Computed values

We ran HSE06 on cubic silicon diphosphide and found that its theoretical VBM–CBM gap is 0.0 eV. Experiment gives SiP2 (phase not stated) a band gap of 2.0 eV. We ran HSE06 on Cs2CrBr6 (Fm-3m) (+2% uniaxial strain along [110]) and found that its theoretical VBM–CBM gap is 0.0 eV. When In<sub>2</sub>AuTi<sub>3</sub> (P4/mmm, No. 123) (+3% biaxial strain in the (001) plane, other dimensions held) is calculated with rSCAN, the theoretical VBM–CBM gap is 0.0 eV. We ran r2SCAN on Ti8Co7Ir (I4/mmm) (at 16 GPa) and found that its theoretical VBM–CBM gap is 0.0 eV. When CuHg2InS4 (Pmn21) is calculated with HSE06, the theoretical VBM–CBM gap is 0.8 eV. When zinc sulfide (P3m1, No. 156) (at 2 GPa) is calculated with r2SCAN0, the theoretical VBM–CBM gap is 4.4 eV. As measured, ZnS (phase not stated) at ambient pressure has a band gap of 3.6 eV (bulk). When AgS<sub>2</sub>TaO<sub>7</sub> (Cmcm, No. 63) is calculated with rev-vdW-DF2, the theoretical VBM–CBM gap is 2.3 eV. When ilmenite-type zinc metasilicate (R-3, No. 148) is calculated with HSE06, the theoretical VBM–CBM gap is 5.9 eV. We ran r2SCAN on TiSnPb<sub>2</sub>O<sub>6</sub> (R3m, No. 160) (remark: doubtful) and found that its theoretical VBM–CBM gap is 3.0 eV. We ran r2SCAN on CrW<sub>2</sub>Se<sub>4</sub>Te<sub>2</sub> (P3m1, No. 156) (at 4 GPa) and found that its theoretical VBM–CBM gap is 0.7 eV. We ran r2SCAN0 on GaB<sub>4</sub>As<sub>3</sub>PSb (P1, No. 1) (at 6 GPa) and found that its theoretical VBM–CBM gap is 2.2 eV. We ran HSE06 on GaZn<sub>2</sub>AgS<sub>4</sub> (C2, No. 5) and found that its theoretical VBM–CBM gap is 2.4 eV. When AuCsS<sub>2</sub>O<sub>8</sub> (P-1, No. 2) is calculated with GW (G₀W₀@HSE06), the theoretical VBM–CBM gap is 5.5 eV. When Co2Ag2Cu (I4mm) is calculated with HSE03, the theoretical VBM–CBM gap is 0.0 eV. We ran PBEsol+SOC on CoLi<sub>3</sub>C<sub>4</sub> (Immm, No. 71) and found that its theoretical VBM–CBM gap is 0.0 eV. We ran PBEsol on silicon carbide (P3m1, No. 156) (-1% uniaxial strain along [1-100]) and found that its theoretical VBM–CBM gap is 1.5 eV. In experiments on unstrained SiC (α, P63mc), the band gap is 3.0 eV (300 K). We ran HSEsol+SOC on Ag<sub>3</sub>NiBa<sub>2</sub>Si<sub>2</sub> (P3m1, No. 156) (at 2 GPa) and found that its theoretical VBM–CBM gap is 0.0 eV. We ran revTPSS on Ga<sub>6</sub>InSb<sub>7</sub> (R3, No. 146) (remark: doubtful: the gap is so narrow that the bands may be crossed or inverted) and found that its theoretical VBM–CBM gap is 0.1 eV. We ran HSE06 on NbTaSi<sub>2</sub>P<sub>2</sub> (Pm, No. 6) (on the lattice of TaNbAs2P2) and found that its theoretical VBM–CBM gap is 0.0 eV. We ran HSE06 on PbPtZr (F-43m, No. 216) and found that its theoretical VBM–CBM gap is 1.1 eV. We ran SOGGA11 on Mg4Pt2PdIn (R-3m) (on the lattice of Mg4Pt2PdAg) and found that its theoretical VBM–CBM gap is 0.0 eV. We ran HSE06 on MgCu<sub>2</sub>Sr<sub>2</sub>O<sub>2</sub>Se<sub>2</sub> (I4/mmm, No. 139) (at 4 GPa) and found that its theoretical VBM–CBM gap is 2.7 eV. When Sn<sub>4</sub>Ni<sub>8</sub>CaSr (I422, No. 97) (+2.4% biaxial strain in the (110) plane, other dimensions held) is calculated with PBEsol, the theoretical VBM–CBM gap is 0.0 eV. When Pb<sub>3</sub>STe<sub>2</sub> (P3m1, No. 156) is calculated with LDA (remark: doubtful), the theoretical VBM–CBM gap is 0.5 eV.